| formula | symmetry | theory | result |
|---|---|---|---|
| Pd4Pt3Cu2 | C2/m | r²SCAN | Pd 4d electron count per atom (filled states) 9.3; centre of gravity of the occupied Pd 4d states with respect to the Fermi energy -2.73 eV; Pt 5d electron count per atom (filled states) 9.0; centre of gravity of the occupied Pt 5d states with respect to the Fermi energy -3.03 eV; Cu 3d electron count per atom (filled states) 9.8; centre of gravity of the occupied Cu 3d states with respect to the Fermi energy -2.07 eV |
| K2MgSnCl6 | P21/c | r2SCAN+rVV10 | K 3p electron count per atom (filled states) 6.0; K 3p-band center vs. VBM (occupied states) -12.26 eV; Sn 5s electron count per atom (filled states) 1.9; Sn 5s-band center vs. VBM (occupied states) -4.29 eV; Sn 5p electron count per atom (filled states) 1.3; Cl 3p electron count per atom (filled states) 5.7 |
| Zr6C2ON3 | C2/m | r²SCAN | N 2p electron count per atom (filled states) 4.1; centre of gravity of the occupied N 2p states with respect to the Fermi energy -5.14 eV |
| Li2LaGdF8 | I-4 | r²SCAN | La 5d electron count per atom (filled states) 0.9; La 5d-band center vs. VBM (occupied states) -2.10 eV; La 4f electron count per atom (filled states) 0.2; La 4f-band center vs. VBM (occupied states) -1.31 eV; Gd 5d electron count per atom (filled states) 0.9; Gd 5d-band center vs. VBM (occupied states) -2.11 eV |
| SrYAuSi3 | Fmmm | r²SCAN | Y 4d electron count per atom (filled states) 2.1; centre of gravity of the occupied Y 4d states with respect to the Fermi energy -2.49 eV; Au 5d electron count per atom (filled states) 9.6; centre of gravity of the occupied Au 5d states with respect to the Fermi energy -5.79 eV; Si 3p electron count per atom (filled states) 3.2; centre of gravity of the occupied Si 3p states with respect to the Fermi energy -3.66 eV |
| Co2ZnIn5 | P42/m | r²SCAN | In 5p electron count per atom (filled states) 2.1; centre of gravity of the occupied In 5p states with respect to the Fermi energy -3.65 eV |
| C10H18P2Pb | C2/c | r2SCAN+rVV10 | P 3p electron count per atom (filled states) 3.1; P 3p-band center vs. VBM (occupied states) -2.84 eV; H 1s electron count per atom (filled states) 0.6; H 1s-band center vs. VBM (occupied states) -5.29 eV |
| Ti5NbFe6 | Immm | r²SCAN | Ti 3d electron count per atom (filled states) 2.9; centre of gravity of the occupied Ti 3d states with respect to the Fermi energy -1.96 eV; Nb 4d electron count per atom (filled states) 4.4; centre of gravity of the occupied Nb 4d states with respect to the Fermi energy -2.71 eV; Fe 3d electron count per atom (filled states) 6.9; centre of gravity of the occupied Fe 3d states with respect to the Fermi energy -2.11 eV |
| LaMgAu2Zn | I-4m2 | r²SCAN | La 5d electron count per atom (filled states) 2.3; centre of gravity of the occupied La 5d states with respect to the Fermi energy -2.48 eV; La 4f electron count per atom (filled states) 0.2; centre of gravity of the occupied La 4f states with respect to the Fermi energy -2.11 eV; Au 5d electron count per atom (filled states) 9.7; centre of gravity of the occupied Au 5d states with respect to the Fermi energy -5.06 eV |
| TaNiP | P21/m | r²SCAN | Ta 5d electron count per atom (filled states) 4.3; centre of gravity of the occupied Ta 5d states with respect to the Fermi energy -3.64 eV; Ni 3d electron count per atom (filled states) 8.8; centre of gravity of the occupied Ni 3d states with respect to the Fermi energy -2.91 eV; P 3p electron count per atom (filled states) 3.7; centre of gravity of the occupied P 3p states with respect to the Fermi energy -6.12 eV |
| CaRuO4 | Pbcn | r²SCAN | Ru 4d electron count per atom (filled states) 5.4; Ru 4d-band center vs. VBM (occupied states) -5.26 eV; O 2p electron count per atom (filled states) 4.9; O 2p-band center vs. VBM (occupied states) -3.45 eV |
| Y2RuPtAl4 | Amm2 | r²SCAN | Y 4d electron count per atom (filled states) 2.0; centre of gravity of the occupied Y 4d states with respect to the Fermi energy -2.41 eV; Ru 4d electron count per atom (filled states) 7.7; centre of gravity of the occupied Ru 4d states with respect to the Fermi energy -2.12 eV; Pt 5d electron count per atom (filled states) 9.0; centre of gravity of the occupied Pt 5d states with respect to the Fermi energy -4.20 eV |